Relaxed structures from a DFT study of these cases:
- an O vacancy with added S near the interface of amorphous SiO2 on amorphous InGaZnO4
- an O vacancy near the interface of amorphous SiO2 on amorphous InGaZnO4

They can include metastable forms and reference structures, such as a clean host or a free molecule. Learned potentials proposed many of the starting structures, and made any amorphous part.

A periodic cell (Ga20In20O149SSi35Zn20, charge +3, net moment 1 μB), relaxed in HSE06:
245
Lattice="11 0 0 0 11 0 0 0 26.3236" pbc="T T T"
O 6.496 4.43 0.124
Si 9.436 10.04 0.083
O 4.5 2.69 0.158
S 1.503 2.815 0.166
O 7.76 9.905 0.207
O 9.913 0.501 0.429
O 6.923 1.762 0.414
Zn 8.96 2.073 0.57
Zn 0.342 5.822 0.628
O 1.539 7.479 0.57
Ga 6.398 0.046 0.764
O 2.519 10.702 0.822
O 6.771 7.451 1.038
In 5.404 5.958 1.05
O 9.419 5.99 1.107
O 10.074 8.987 1.173
In 8.655 7.636 1.958
Ga 0.844 8.619 2.027
In 1.81 1.024 2.213
O 8.96 3.187 2.152
O 0.82 4.806 2.327
O 5.969 10.727 2.495
O 4.335 5.356 2.664
Zn 4.472 9.424 2.772
Ga 10.527 3.605 2.944
O 2.612 8.464 2.918
Zn 2.599 4.388 2.999
O 0.71 10.274 3.082
O 5.903 2.795 3.155
O 10.802 7.494 3.186
O 0.328 2 3.335
Zn 7.769 2.418 3.409
O 2.954 2.562 3.477
O 3.427 10.971 3.467
O 8.059 8.54 3.721
Ga 5.545 4.459 3.834
Zn 3.552 7.045 3.904
Zn 7.307 10.282 3.903
O 6.957 5.608 3.969
In 4.988 1.189 4.069
Zn 0.493 5.938 4.16
Ga 2.126 9.894 4.234
O 8.47 0.814 4.251
O 5.046 8.209 4.306
O 10.195 4.441 4.604
O 2.39 5.687 4.607
In 10.537 0.626 4.693
Zn 6.75 7.373 4.922
In 9.803 8.219 4.876
Ga 2.478 2.15 5.237
O 6.092 10.883 5.322
O 1.634 0.531 5.45
O 4.7 4.551 5.466
In 8.279 4.888 5.468
O 7.158 3.122 5.592
O 2.529 8.969 5.735
O 10.551 9.836 5.771
O 4.178 1.861 5.939
O 8.546 6.906 5.892
O 0.156 6.944 6.046
Zn 4.989 9.306 6.034
O 1.782 3.505 6.321
Ga 3.06 4.942 6.269
In 7.832 1.245 6.394
O 9.992 1.813 6.37
Zn 10.776 3.592 6.438
Ga 1.705 7.647 6.691
Ga 5.552 3.504 6.776
O 6.202 7.953 6.981
O 9.363 4.75 7.336
O 2.868 6.404 7.324
In 1.935 10.513 7.322
Ga 9.914 6.588 7.491
O 8.126 10.501 7.451
O 4.154 10.138 7.601
Ga 4.446 0.949 7.705
O 6.047 1.841 7.662
O 6.531 4.879 7.702
Zn 9.985 9.859 7.659
O 3.904 3.927 7.897
Ga 7.487 8.854 7.943
O 2.689 1.269 8.229
O 9.188 8.12 8.243
O 1.492 8.647 8.26
Zn 10.257 1.641 8.434
Ga 2.307 3.034 8.445
Zn 5.69 6.617 8.403
O 8.387 2.213 8.521
O 0.26 10.997 8.514
O 0.471 3.252 8.737
Ga 7.88 4.014 8.677
O 0.329 6.156 8.727
In 2.248 6.936 9.417
Ga 6.726 1.488 9.47
O 4.295 7.624 9.457
Ga 10.731 4.698 9.647
O 6.811 9.15 9.643
O 4.959 0.697 9.72
Zn 4.744 4.085 9.813
In 4.706 9.597 9.783
O 8.904 4.912 9.937
O 6.526 3.301 10.019
Zn 0.833 9.633 10.068
O 3.046 3.021 10.241
O 6.287 6.176 10.411
O 3.461 5.551 10.554
O 2.794 10.101 10.758
O 7.548 0.743 10.936
In 3.027 1.107 10.943
O 10.216 10.363 10.884
In 8.27 9.703 11.007
O 1.362 7.975 11.093
Ga 7.926 5.901 11.203
O 0.506 4.993 11.296
Ga 4.754 6.742 11.278
O 9.754 2.506 11.427
Zn 2.324 4.28 11.525
O 8.952 7.335 11.681
Ga 10.53 0.89 11.896
In 7.759 2.647 11.88
O 1.232 1.578 11.991
O 4.749 8.499 12.016
In 0.119 6.915 12.367
O 5.703 2.626 12.548
O 7.625 4.66 12.538
Zn 10.555 3.853 12.597
In 2.685 8.907 12.742
O 7.563 9.491 12.941
O 3.578 1.145 13.02
O 4.551 5.733 13.023
O 2.456 4.161 13.445
O 2.187 6.856 13.385
O 9.913 0.042 13.471
Si 5.062 1.463 13.522
Ga 5.756 9.126 13.535
O 10.229 5.503 13.634
Zn 8.533 7.889 13.585
O 5.904 0.129 13.68
O 10.424 8.393 13.718
O 1.376 10.16 13.734
In 6.016 4.426 13.836
Si 3.111 5.614 13.878
Zn 7.901 0.169 13.994
In 1.846 2.033 13.988
O 8.216 2.104 14.029
O 10.843 2.704 14.128
Si 10.857 9.882 14.171
O 6.634 7.645 14.367
O 4.092 9.185 14.482
O 5.137 2.616 14.692
Si 9.467 2.569 14.985
Si 9.8 5.459 15.194
O 3.509 5.607 15.437
O 8.698 6.657 15.412
O 9.107 4.046 15.539
O 6.434 5.251 15.575
Si 7.054 6.703 15.638
O 10.442 10.035 15.742
O 2.231 1.939 15.921
O 0.102 5.675 16.093
Si 4.08 9.618 16.066
O 9.757 1.565 16.206
O 5.422 10.505 16.247
O 7.936 10.793 16.311
O 2.789 10.451 16.509
Si 9.545 0.025 16.641
O 4.435 3.659 16.97
Si 3.66 5.064 16.965
O 6.706 7.396 17.036
O 4.25 8.353 17.025
Si 2.505 0.937 17.128
Si 6.559 0.139 17.176
O 6.304 1.729 17.307
O 2.162 4.91 17.56
Si 0.669 5.529 17.59
Si 5.3 7.446 17.846
Si 4.984 2.48 17.913
O 4.539 6.031 17.923
O 3.804 1.381 18.009
O 1.266 0.853 18.151
O 0.702 7.038 18.177
O 9.868 10.806 18.189
O 10.684 4.592 18.469
O 6.625 10.478 18.638
Si 10.939 0.699 19.034
O 10.195 2.109 19.27
O 5.416 3.09 19.346
O 5.763 8.063 19.271
O 2.711 8.231 19.481
Si 1.313 7.424 19.608
Si 10.462 3.617 19.733
Si 5.985 9.585 19.819
O 4.486 10.05 20.238
O 0.275 0.004 20.44
O 1.614 6.042 20.369
O 3.229 3.897 20.532
O 0.305 8.362 20.451
Si 4.826 3.849 20.628
O 0.749 3.591 20.694
O 9.25 4.14 20.685
O 5.301 5.394 20.752
Si 3.442 8.933 20.75
Si 1.904 4.626 21.048
O 6.877 9.691 21.147
Si 0.7 9.703 21.281
O 4.18 7.764 21.61
O 2.288 9.664 21.611
Si 5.134 6.504 21.91
O 5.234 3.046 21.967
Si 8.958 3.907 22.245
O 6.633 6.975 22.237
O 7.808 2.808 22.42
O 1.981 4.951 22.631
O 6.191 0.729 22.723
O 10.95 9.708 22.695
Si 6.885 10.266 22.67
Si 6.346 2.312 22.852
O 9.035 7.906 22.932
O 8.518 5.291 22.987
O 8.452 10.487 23.045
O 10.269 3.426 23.092
O 4.491 5.761 23.227
Si 7.913 6.785 23.157
Si 9.561 9.376 23.393
O 6.196 9.281 23.727
Si 3.073 5.205 23.761
O 6.089 2.744 24.41
O 3.316 3.711 24.403
Si 10.437 3.611 24.676
O 7.476 6.789 24.75
O 2.492 6.303 24.816
O 3.322 0.898 24.915
O 9.816 9.389 24.986
O 2.862 9.095 25.145
O 0.527 2.468 25.222
O 10.753 5.084 25.228
Si 3.321 2.451 25.384
O 8.979 3.302 25.38
In 6.266 8.45 25.542
In 8.451 5.287 25.814
Si 2.764 7.585 25.782
Si 3.385 10.499 25.821
Si 6.052 2.922 25.993
O 4.988 10.233 26.195
O 4.31 7.345 26.315
